Compound & Symmetry & Case & Theory & Remark & Result \\
\hline
monoclinic ScGaTi2NbSbO12 & Cm, #8 & (010) surface plane & r²SCAN & - & specific surface energy 0.89 J m⁻² \\
rhombohedral In2Se3 & R3m, #160 & (10-17) surface plane & r²SCAN & - & specific surface energy 0.35 J m⁻² \\
rhombohedral Pb3Sb4O9 & R3, #146 & (02-21) surface plane & r²SCAN & - & specific surface energy 0.14 J m⁻² \\
tetragonal BeSnP2 & I-42d, #122 & temperature: 300, grain: 20 & r²SCAN & - & largest eigenvalue of κ_lat (r2SCAN, phonon BTE, T = 300 K) 36.95 W m-1 K-1; isotope-pure κph at T = 300 K, averaged over directions (BTE, r2SCAN) 42.16 W m-1 K-1; four-phonon contribution to the total scattering rate of heat-carrying phonons at 300 K (BTE, r2SCAN) 6.6 %; phonon MFP at 50% of cumulative κL at 300 K from the Boltzmann transport equation with r2SCAN 432.5 nm; lattice contribution to the thermal conductivity along a at 300 K (Boltzmann transport, r2SCAN functional) 36.95 W m-1 K-1; κph(300 K) parallel to b from the Peierls–Boltzmann equation at the r²SCAN level 36.95 W m-1 K-1 \\
orthorhombic NbSe5 & Cmcm, #63 & - & rev-vdW-DF2 & - & calculated band gap 0.00 eV \\
orthorhombic RaAu & Pnma, #62 & - & linear response in r2SCAN & - & λep (r2SCAN) 0.29 \\
Rb2Te5 & P212121 & - & r2SCAN+rVV10 & - & net spin moment 0.00 μ_B/atom \\
cubic NaCa3Y4Ir16 & P-43m, #215 & - & r²SCAN & the magnetic order is undecided & net spin moment 0.07 μ_B/atom \\